Computed values

Q: What does SevenNet-l3i5 (machine-learned potential) give for hexagonal ZrNbN2 (P-6m2, No. 187) (-1.5% biaxial strain in the (0001) plane)?
A: The volume is 11.3 A^3/atom.

Task: estimate the DFT (PBE) result for orthorhombic V4CN3 (Cmmm, No. 65).
Answer: calculated band gap 0.00 eV

Q: What does DFT (PBE) give for B2 ruthenium monosilicide (at 3 GPa)?
A: The lattice constant a is 2.928 angstrom, the density is 8.542 g/cm^3, the average nearest-neighbor distance is 2.536 angstrom, the shortest Si–neighbor distance in the first coordination shell is 2.536 angstrom, the largest Si–ligand distance in the first coordination shell is 2.536 angstrom and the volume strain ε_V is -1.150 %.
In experiments on RuSi (CsCl type, Pm-3m) at ambient pressure, a = 2.909 Å. In experiments on RuSi (β, B2, Pm-3m) at ambient pressure, the density is 8.5 g/cm³.

Q: What does PET-OMAD-S+D3(BJ) (machine-learned potential) give for wurtzite aluminum nitride (-0.75% biaxial strain in the (0001) plane)?
A: The strain-induced change in total energy is 1.733 meV per atom and the mean biaxial stress (tension positive) is -3.663 GPa.

Q: What does rev-vdW-DF2 give for rhombohedral MoNiSi4 (R-3m, No. 166) (at 2 GPa)?
A: The calculated band gap is 0.00 eV.

Q: What does DFT (PBEsol) give for trigonal Cr2WHfN4 (P3m1, No. 156) (remark: doubtful)?
A: The DOS within ~0.4 eV of E_F is 0.524 states/eV per atom.

Task: estimate the GW (G₀W₀@PBE) result for orthorhombic FeAsCl (Pmn21, No. 31).
Answer: calculated band gap 0.36 eV

Q: What does PBE0@PBE give for calcite calcium carbonate (at 2 GPa)?
A: The calculated band gap is 8.04 eV.

Q: What does PW91 give for Hf4AgZnAl6 (C2/m)?
A: The DOS within ~0.4 eV of E_F is 0.562 states/eV per atom.

Task: estimate the r2SCAN meta-GGA result for hexagonal sodium scandium tetrafluoride (P-6, No. 174) (+2% biaxial strain in the (11-20) plane) (remark: doubtful).
Answer: m_h* (harmonic average over directions) 6.443 m0

Task: estimate the PBE+U result for orthorhombic LiCa2Co3O6 (Fmmm, No. 69).
Answer: formation energy from the elements -1.96 eV per atom

Task: estimate the PBE0 result for tetragonal Ruddlesden-Popper Sr3Hf2O7 (+1.6% biaxial strain in the (001) plane).
Answer: calculated E_g^dir 6.092 eV